Calculated properties

ordered Hf0.2Ti0.8N in I4/m, -1.5% (100) biaxial strain | PET-OMat-S (machine-learned potential) | energy relative to the unstrained cell: 8.170 meV/atom | mean in-plane stress, positive in tension: -8.929 GPa
PtSnZr2S8 in C2/m, -1.2% (100) biaxial strain | PET-OMAD-S (machine-learned potential) | energy relative to the unstrained cell: 1.354 meV/atom | mean in-plane stress, positive in tension: -0.871 GPa
AlSb in F-43m, -3.6% biaxial strain in the (001) plane | r2SCAN meta-GGA | energy relative to the unstrained cell: 22.74 meV/atom | mean in-plane stress, positive in tension: -3.570 GPa
Sn2Ge2SeTe3 in Cm, +1.5% [001] uniaxial strain | GGA-PBE | energy relative to the unstrained cell: 0.526 meV/atom | uniaxial stress, positive in tension: 0.401 GPa
Tc2ThSi2 in I4/mmm, +1.6% (001) biaxial strain | r2SCAN meta-GGA (remark: doubtful) | energy relative to the unstrained cell: 5.279 meV/atom
WHfN2 in P-6m2, +1.2% [0001] uniaxial strain | CHGNet 0.3.0 (machine-learned potential) | energy relative to the unstrained cell: 2.090 meV/atom | uniaxial stress, positive in tension: 4.887 GPa
GaInAsSb in R3m, +2% (10-10) biaxial strain | MACE-MPA-0 (machine-learned potential) | energy relative to the unstrained cell: 5.787 meV/atom | mean in-plane stress, positive in tension: 1.524 GPa
ordered GaTe0.5Se0.5 in P-3m1, -1.5% [1-100] uniaxial strain | PBE+D3(BJ) | energy relative to the unstrained cell: 1.535 meV/atom | uniaxial stress, positive in tension: -1.130 GPa
Zn5Mg2O7 in R3m, +0.5% (10-10) biaxial strain | r2SCAN meta-GGA | energy relative to the unstrained cell: 0.331 meV/atom | mean in-plane stress, positive in tension: 0.984 GPa
Zr2CN in C2/m, -0.8% [010] uniaxial strain | MACE-MPA-0 (machine-learned potential) | energy relative to the unstrained cell: 1.011 meV/atom | uniaxial stress, positive in tension: -3.175 GPa
barium titanate in Amm2, -0.5% (001) biaxial strain | rigid-ion Morse (force field) (remark: doubtful) | energy relative to the unstrained cell: 0.698 meV/atom | mean in-plane stress, positive in tension: -1.756 GPa
A15 PtV3 in Pm-3n, +1% [001] uniaxial strain | MEAM (force field) | energy relative to the unstrained cell: 0.888 meV/atom | uniaxial stress, positive in tension: 2.020 GPa
Mo4SSe3Te4 in Pm, -1.6% [010] uniaxial strain | r2SCAN+rVV10 | energy relative to the unstrained cell: 2.895 meV/atom | uniaxial stress, positive in tension: -2.496 GPa
4H-SiC in P63mc, +3% biaxial strain in the (0001) plane | GGA-PBE | energy relative to the unstrained cell: 31.79 meV/atom | mean in-plane stress, positive in tension: 15.30 GPa
Hf2SSe3 in P3m1, +2.4% uniaxial strain along [11-20], other dimensions held | PET-OMat-S+D3(BJ) (machine-learned potential) | energy relative to the unstrained cell: 5.262 meV/atom | uniaxial stress, positive in tension: 2.858 GPa
Sr2MgIrO6 in Fm-3m, -3.6% biaxial strain in the (001) plane, other dimensions held | PET-OMat-S (machine-learned potential) (remark: not the ground state) | energy relative to the unstrained cell: 35.70 meV/atom | mean in-plane stress, positive in tension: -13.89 GPa